Q: What does DD-PBE0 give for N on O's site in amorphous InGaZnO4 (at an O site originally bonded to Zn at 1.96 Å, In at 2.03 Å, In at 2.08 Å) (remark: a learned potential made the glass; not checked against measurements, and a related check on crystals missed; a single hole may be bound too weakly; one site in one model)?
A: The effective electron–electron correlation energy U is 1.36 eV.

Task: estimate the TASK result for an ordinary carbon-carbon bond near the boundary between SiO2 and the polar faces of the 4H polytype of SiC (model 4) (1.1 Å into the 4H-SiC from interface 1, the Si face, (0001), of 4H-SiC against SiO2, at a site bonded to 1 C + 3 Si) (remark: one site in one model; the defect moves or rebonds away from this site; the same calculation in HSE06 missed its lab check).
Answer: effective correlation energy U for defect charge q = +1 -2.39 eV and effective correlation energy U for defect charge q = 0 5.52 eV